a-InGaZnO₄ (low density, 4.75 g/cc), Zn atom (bonded to 3 O at 1.86 to 1.97 Å), pristine, quenched model 1 by LAK on r2SCAN geometries (remark: such values missed their lab check; a learned potential made the glass) → ⁶⁷Zn NQCC (C_Q) 50.7 MHz